First-principles data

Compound  Case  Theory  Remark  Isotropic ¹³C hyperfine coupling a [MHz]  Axial ¹³C hyperfine coupling b (A∥ = a + 2b) [MHz]
3C-SiC  v_Si–H_i, 3C polytype, charge -1, spin 1, about C3v symmetry, nucleus: C with 4 Si at 1.87 to 1.91 Å, 2.97 Å from the atom with the most spin, mean of 3 alike  r²SCAN on HSE06 geometries  in a test radical the isotropic part was over 25% off the all-electron value  6.01  1.47